Computed values

compound	system	theory	remark	segregation energy from the film's middle (negative if favorable) [eV per Dy]
free-standing (101) slab of tetragonal (P42/nmc) HfO$_{2}$ with 6 cation layers	3.6 × 3.6 × 5.2 Å cell setting, bare surfaces, 2 Hf replaced by Dy in the 2nd cation layer and 1 O removed from the slab per 45 Å² cell	LDA on r2SCAN+rVV10 geometries	the same calculation in r2SCAN+rVV10 missed its lab check; the doped film is only metastable; the doped film is only metastable with the dopants in the middle	-0.489